According to RPBE-D3//r2SCAN+rVV10, ZnMe2 adsorbed on hydroxylated anatase TiO2(001), with 4.7 terminal OH per nm² (associative (non-dissociative) adsorption at 0.78 nm⁻²) (remark: not checked against measurements; the real surface's reconstruction is left out) has an energy of adsorption, negative when adsorption is favorable of -0.52 eV.
According to r2SCAN+rVV10, C2H2 adsorbed on bare C54-TiSi2(001) (coverage 0.64 per nm², intact) (remark: not checked against measurements; the thin slab distorts; the surface is metastable, as it has a lower form) has an energy of adsorption, negative when adsorption is favorable of -3.20 eV.
According to rev-vdW-DF2//r2SCAN+rVV10, AlEt3 adsorbed on bare Cu2O(111) (associative (non-dissociative) adsorption at 0.81 nm⁻²) (remark: not checked against measurements; distant slab atoms move, so it may depend on the cell's size; counts from the monomer, though the vapour can be largely dimers; the surface is metastable, as it has a lower form; at best metastable, as a reacted form is lower in r2SCAN+rVV10) has an energy of adsorption, negative when adsorption is favorable of -2.52 eV.
According to rev-vdW-DF2//r2SCAN+rVV10, CoCp2 adsorbed on amorphous HfO2 with 6.7 OH per nm² (associative (non-dissociative) adsorption at 0.84 nm⁻²) (remark: not checked against measurements; one small patch, and a learned potential made the glass) has an energy of adsorption, negative when adsorption is favorable of -0.88 eV.
According to RPBE-D3//r2SCAN+rVV10, CrCp2 adsorbed on hydroxylated α-Al2O3(0001), with 15.3 bridging OH per nm² (associative (non-dissociative) adsorption at 0.73 nm⁻²) (remark: not checked against measurements) has an energy of adsorption, negative when adsorption is favorable of -0.82 eV.
At the rev-vdW-DF2 level, SiH3N(CH3)2 adsorbed on Si-terminated NiSi2(111) (remark: this method missed its lab check) shows an Ead (negative = bound) of -0.93 eV and a formation energy relative to CH4(g), NH3(g), SiH4(g) and H2(g) of 0.69 eV.
According to rev-vdW-DF2, O2 adsorbed on Si-terminated ZrSi2(021) (axes c < a < b) (remark: this method missed its lab check; some starts fell apart, so it may be short-lived) has an Ead (negative = bound) of -2.91 eV and a ΔEf [H2O(g)/H2(g) reference] of 1.94 eV.
At the r2SCAN+rVV10 level, CoCp(CO)2 adsorbed on hydroxylated bixbyite Y2O3(111), with 3.1 bridging OH per nm² (associative (non-dissociative) adsorption at 0.52 nm⁻²) (remark: not checked against measurements; a bond of the surface opens) shows an energy of adsorption, negative when adsorption is favorable of -1.75 eV.
At the RPBE-D3//r2SCAN+rVV10 level, SiMe4 adsorbed on hydroxylated monoclinic ZrO2(-111), with 4.5 bridging OH per nm² (associative (non-dissociative) adsorption at 0.75 nm⁻²) (remark: not checked against measurements) shows an energy of adsorption, negative when adsorption is favorable of -0.62 eV.
According to HSE06-D3//r2SCAN+rVV10, SiH2I2 on Si(100)-(2×1) with each dimer atom capped by a single H (associative (non-dissociative) adsorption at 0.85 nm⁻²) (remark: not checked against measurements) has an energy of adsorption, negative when adsorption is favorable of -0.62 eV.
According to rev-vdW-DF2//r2SCAN+rVV10, HfCp(NMe2)3 adsorbed on a free monolayer of MoS2, with one top S in 16 missing (associative (non-dissociative) adsorption at 0.72 nm⁻²) (remark: not checked against measurements; the gap nearly closes, so it's sensitive to the cell and method) has an energy of adsorption, negative when adsorption is favorable of -0.81 eV.
At the ωB97M-V//r2SCAN+rVV10 level, SiI4 on hydroxylated α-quartz SiO2(0001) with 9.7 geminal (Q2) silanols per nm² (associative (non-dissociative) adsorption at 0.70 nm⁻²) (remark: the same calculation in r2SCAN+rVV10 missed its lab check) shows an energy of adsorption, negative when adsorption is favorable of -0.63 eV.
At the HSE06-D3//r2SCAN+rVV10 level, MeOH adsorbed on Si0.5Ge0.5(100)-(2×1), with one Cl on each dimer atom (associative (non-dissociative) adsorption at 0.82 nm⁻²) (remark: not checked against measurements; one random arrangement of the alloy) shows an energy of adsorption, negative when adsorption is favorable of -0.26 eV.
According to RPBE-D3//r2SCAN+rVV10, CoCp2 adsorbed on β-Si3N4(0001) with 6.0 F and 6.0 NH per nm² (associative (non-dissociative) adsorption at 0.67 nm⁻²) (remark: not checked against measurements) has an energy of adsorption, negative when adsorption is favorable of -0.45 eV.
At the r2SCAN+rVV10 level, BCl3 on hydroxylated wurtzite ZnO (10-10) with 3.0 on-top OH, 3.0 bridging OH and 3.0 co-adsorbed H2O molecules per nm² (associative (non-dissociative) adsorption at 0.75 nm⁻²) (remark: not checked against measurements; at best metastable, as a reacted form is lower in r2SCAN+rVV10; a bond of the surface opens) shows an energy of adsorption, negative when adsorption is favorable of -1.92 eV.
At the optB88-vdW//rev-vdW-DF2 level, I* on Ru(0001) with 7.9 pre-adsorbed Cl* per nm² (A = 1.02 nm²) (remark: the same calculation in rev-vdW-DF2 missed its lab check on clean surfaces) shows an Ead (negative = bound) of -1.94 eV and a change in adsorbate binding energy from the clean surface (positive = weakened, negative = strengthened) of 1.66 eV.
According to optB88-vdW//rev-vdW-DF2, NO adsorbed on Co(0001) (remark: the same calculation in rev-vdW-DF2 missed its lab check) has an Ead (negative = bound) of -2.60 eV and a formation energy w.r.t. NH3(g) + H2O(g) + H2(g) of 1.49 eV.
According to r2SCAN+rVV10//rev-vdW-DF2, the CoI2 adsorbate on the Co/Si-terminated CoSi(100) facet (remark: the same calculation in rev-vdW-DF2 missed its lab check; the slab's lower magnetic state isn't used) has an Ead (negative = bound) of -4.00 eV and a formation energy with Co(s), HI(g) and H2(g) as reference states of -3.48 eV.
According to rev-vdW-DF2, CH3CH(CH3)NH2 adsorbed on Al-terminated θ-CuAl2(001) (remark: this method missed its lab check) has an Ead (negative = bound) of -1.17 eV and a formation energy w.r.t. CH4(g) + NH3(g) + H2(g) of 0.91 eV.
At the optB88-vdW//rev-vdW-DF2 level, RhF5 adsorbed on Rh(111) (remark: the same calculation in rev-vdW-DF2 missed its lab check) shows an Ead (negative = bound) of -4.84 eV and a formation energy with Rh(s), HF(g) and H2(g) as reference states of 1.42 eV.
According to rev-vdW-DF2, the AlH2(CH3) adsorbate on the Al/Sc-terminated Al3Sc(111) facet (remark: this method missed its lab check; some starts fell apart, so it may be short-lived) has an Ead (negative = bound) of -1.98 eV and a formation energy with Al(s), CH4(g) and H2(g) as reference states of -0.39 eV.
At the rev-vdW-DF2 level, HF adsorbed on TiN(111), with a full layer of O in the places of the next N (coverage 1.08 per nm², intact) (remark: not checked against measurements; an idealized termination) shows an energy of adsorption, negative when adsorption is favorable of -0.19 eV.
At the HSE06-D3//r2SCAN+rVV10 level, MeOH adsorbed on Ge(100)-(2×1), with one H on each dimer atom (associative (non-dissociative) adsorption at 0.78 nm⁻²) (remark: not checked against measurements) shows an energy of adsorption, negative when adsorption is favorable of -0.30 eV.
At the optB88-vdW//rev-vdW-DF2 level, the AlF3 adsorbate on the Al/Rh-terminated RhAl(110) facet (remark: the same calculation in rev-vdW-DF2 missed its lab check) shows an Ead (negative = bound) of -2.10 eV and a formation energy with Al(s), HF(g) and H2(g) as reference states of -6.17 eV.